1. triclinic neodymium pyrosilicate in #2: HSE06 (remark: without LO-TO splitting) maximum zone-center phonon frequency (no LO-TO splitting) 1050 cm^-1
2. HfGe in Fm-3m, (100) surface: r²SCAN γ_surf 1.00 J m-2
3. monoclinic Zr7C3Se6 (001) surface in #12, sites: 2: RPA, on RPBE's structures E_ads^RPA(CO) -1.05 eV
4. TiGe in Pnma: r²SCAN density 6.27 g cm⁻³, energy relative to the most stable decomposition products 36 meV atom⁻¹, cohesive energy (E_coh) 4.90 eV per atom, D(E_F) 0.22 per eV per atom; vs experiment: TiGe (orthorhombic, Pmm2): density 5.86 g/cm³
5. tetragonal CaGd2Mg2Si3O12 in #142: r²SCAN shear modulus 90 GPa, modulus of elasticity 227 GPa
6. trigonal NaLiNb2Te4 in #164: r2SCAN+rVV10 magnetic moment per atom 0.00 μ_B/atom
7. hexagonal Zr2Os3Ga in #194: LDA cell volume per atom 16.1 Å3/atom
8. trigonal Zr3Al8C8S2 in #164: r²SCAN ΔE_f -0.62 eV per atom
9. cubic Cu3HfSe4 in #215: r²SCAN magnetic moment per atom 0.00 μ_B/atom
10. orthorhombic Cs4Mg3Cd3Te8 in #23: r2SCAN+rVV10 density 4.82 g cm⁻³, energy relative to the most stable decomposition products 0 meV atom⁻¹, cohesive energy (E_coh) 2.86 eV per atom
11. monoclinic Ge3Mo2O12 in #14: HSE06 theoretical VBM–CBM gap 2.41 eV
12. PbIn6Hf(BO3)8 in R-3, (01-15) surface: r²SCAN γ_surf 0.98 J m-2